Calculated properties

- am-SiO2 with a surface OH concentration of 4.1 per nm², C atom (bonded to 3 H and C; one of 8 alike) of intact adsorbed Hf(OiPr)4, coverage 0.34 × 10¹⁴ cm⁻²: HSE06 ΔSCF on r2SCAN+rVV10 geometries (remark: not checked against measurements; one small patch, and a learned potential made the glass; the surface is metastable, as it has a lower form; at best metastable, as a reacted form is lower) core-level C 1s binding-energy shift (relative to C bonded to 3 H and C in gaseous Hf(OiPr)4) -0.21 eV
- hydroxylated m-HfO2(-111) with terminal and bridging OH coverages of 2.3 and 2.3 nm⁻², C atom (bonded to 3 H and Al) of intact adsorbed AlHMe2, coverage 0.76 × 10¹⁴ cm⁻²: r2SCAN ΔSCF on r2SCAN+rVV10 geometries (remark: not checked against measurements; a bond of the surface opens) core-level C 1s binding-energy shift (relative to C bonded to 3 H and Al in gaseous AlHMe2) -1.91 eV, initial-state part of the C 1s shift (relative to C bonded to 3 H and Al in gaseous AlHMe2) -0.83 eV, final-state (screening) part of the C 1s shift (relative to C bonded to 3 H and Al in gaseous AlHMe2) -1.08 eV
- F/a-Al2O3 at 7.2 F atoms nm⁻², C atom (bonded to 2 H, C and Ga, and to Al of the surface) of intact adsorbed GaEt3, coverage 0.90 × 10¹⁴ cm⁻²: r2SCAN ΔSCF on r2SCAN+rVV10 geometries (remark: not checked against measurements; one small patch, and a learned potential made the glass; the surface is metastable, as it has a lower form; a bond of the surface opens) core-level C 1s binding-energy shift (relative to C bonded to 2 H, C and Ga in gaseous GaEt3) 1.14 eV, initial-state part of the C 1s shift (relative to C bonded to 2 H, C and Ga in gaseous GaEt3) 1.99 eV, final-state (screening) part of the C 1s shift (relative to C bonded to 2 H, C and Ga in gaseous GaEt3) -0.85 eV
- clean (110) surface of tungsten, C atom (in C4H10O2P; bonded to 2 H and 2 C; one of 2 alike) of reacted BuPO3H2 (split into C4H10O2P (on W) and OH (on W)), coverage 0.67 × 10¹⁴ cm⁻²: r2SCAN ΔSCF on r2SCAN+rVV10 geometries (remark: not checked against measurements; other products may be lower) core-level C 1s binding-energy shift (relative to C bonded to 2 H and 2 C in gaseous BuPO3H2, a mean over 2 such atoms, after adding the adsorbate-free surface's work function) -1.28 eV, initial-state part of the C 1s shift (relative to C bonded to 2 H and 2 C in gaseous BuPO3H2, a mean over 2 such atoms, after adding the adsorbate-free surface's work function) 0.91 eV, final-state (screening) part of the C 1s shift (relative to C bonded to 2 H and 2 C in gaseous BuPO3H2, a mean over 2 such atoms, after adding the adsorbate-free surface's work function) -2.19 eV
- 4H-SiC with SiO2 films on its polar faces, C atom (bonded to 1 H at 1.09 Å and 3 Si at 1.85 to 1.86 Å; bonded to the added H; 3.9 Å into the 4H-SiC from the interface at the Si face (0001) of 4H-SiC) at a Si vacancy with added 2 H (charge -1; spin moment 1 μB; 3.4 Å into the 4H-SiC from the interface at the Si face (0001) of 4H-SiC) in a stack: PBEsol ΔSCF on HSE06 geometries (remark: atoms' shifts narrowly missed their lab check; one small model of the interface; the mean of any spin-split line) core-level C 1s binding-energy shift (relative to the mean line inside the 4H-SiC without the defect) -0.56 eV
- clean (111) surface of iridium, C atom (bonded to O and 2 C, and to Ir of the surface; C-O 1.44 Å, C-C 1.50 to 1.51 Å, C-surface Ir 2.18 Å; one of 2 alike) of intact adsorbed Ir(acac)3, coverage 0.63 × 10¹⁴ cm⁻²: PBEsol ΔSCF on r2SCAN+rVV10 geometries (remark: not checked against measurements) core-level C 1s binding-energy shift (relative to C bonded to O and 2 C in gaseous Ir(acac)3, after adding the adsorbate-free surface's work function) -0.51 eV
- clean (100) surface of copper, C atom (bonded to 3 F and C; one of 2 alike) of intact adsorbed hexafluoroacetylacetone (enol), coverage 0.99 × 10¹⁴ cm⁻²: PBEsol ΔSCF on r2SCAN+rVV10 geometries (remark: not checked against measurements) core-level C 1s binding-energy shift (relative to C bonded to 3 F and C in gaseous Hhfac, a mean over 2 such atoms, after adding the adsorbate-free surface's work function) -2.85 eV
- β-Si3N4(0001) slab terminated by 6.0 NH2 and 6.0 NH per square nanometer of surface, C atom (in a molecule with no bond to the surface; bonded to 2 H, C and Si) of intact adsorbed Si(nPr)(OMe)3, coverage 0.67 × 10¹⁴ cm⁻²: r2SCAN ΔSCF on r2SCAN+rVV10 geometries (remark: not checked against measurements) core-level C 1s binding-energy shift (relative to C bonded to 2 H, C and Si in gaseous Si(nPr)(OMe)3) -0.79 eV, initial-state part of the C 1s shift (relative to C bonded to 2 H, C and Si in gaseous Si(nPr)(OMe)3) 0.09 eV, final-state (screening) part of the C 1s shift (relative to C bonded to 2 H, C and Si in gaseous Si(nPr)(OMe)3) -0.88 eV
- hydroxyl-covered hexagonal La2O3(0001) bearing 10.0 OH groups per square nanometer, C atom (in C7H11HfN; bonded to 3 H and N; one of 2 alike) of the adsorbed product of the step O-H* + O-Hf(C5H5)(NMe2)2* → (O)2Hf(C5H5)(NMe2)* + HNMe2 (earlier: HfCp(NMe2)3 binds at O-H and loses NMe2 as HNMe2), coverage 0.83 × 10¹⁴ cm⁻²: r2SCAN ΔSCF on r2SCAN+rVV10 geometries (remark: not checked against measurements; one of several forms of this termination; the surface is metastable, as it has a lower form; the product may have lower forms; a little less sure, as it converged slowly) core-level C 1s binding-energy shift (relative to C bonded to 3 H and N in gaseous HfCp(NMe2)3) -0.93 eV, final-state (screening) part of the C 1s shift (relative to C bonded to 3 H and N in gaseous HfCp(NMe2)3) -0.80 eV
- fluorinated wurtzite ZnO(10-10) with 11.9 F per nm², C atom (bonded to O and 2 C; one of 2 alike) of intact adsorbed hexafluoroacetylacetone (enol), coverage 0.75 × 10¹⁴ cm⁻²: r2SCAN ΔSCF on r2SCAN+rVV10 geometries (remark: not checked against measurements; the surface is metastable, as it has a lower form; at best metastable, as a reacted form is lower; a bond of the surface opens; less sure, as electrons probably drifted into a level that the hole pulls down) core-level C 1s binding-energy shift (relative to C bonded to O and 2 C in gaseous Hhfac, a mean over 2 such atoms) -0.02 eV, final-state (screening) part of the C 1s shift (relative to C bonded to O and 2 C in gaseous Hhfac, a mean over 2 such atoms) -1.39 eV
- Si0.5Ge0.5(100) with all dimers as OH–Si–Ge–H, alternating in orientation along the row, C atom (in CH3; bonded to 3 H, and to Si of the surface) of reacted AlMe3 (split into C2H7AlO (with OH from the slab, with no bond to the surface) and CH3 (on Si)), coverage 0.82 × 10¹⁴ cm⁻²: HSE06 ΔSCF on r2SCAN+rVV10 geometries (remark: not checked against measurements; one random arrangement of the alloy; other products may be lower) core-level C 1s binding-energy shift (relative to C bonded to 3 H and Al in gaseous AlMe3) -0.91 eV